Calculations on AgCuCo6 (Pmm2, #25) (under 7.5 GPa pressure) with DFT-r2SCAN yield a cell length a of 4.072 Å, a lattice parameter b of 5.102 Å, a c of 4.351 Å, a D_calc of 9.644 g/cm3, an average nearest-neighbor distance of 2.431 Å and a smallest first-neighbour distance of cobalt of 2.375 Å. Calculations on Sn2Au5Cu5 (P2, #3) (under 5 GPa pressure) with DFT-r2SCAN yield a cell length a of 5.353 Å, a lattice parameter b of 4.652 Å, a c of 7.398 Å, a D_calc of 13.92 g/cm3, an average nearest-neighbor distance of 2.681 Å and a smallest first-neighbour distance of tin of 2.678 Å.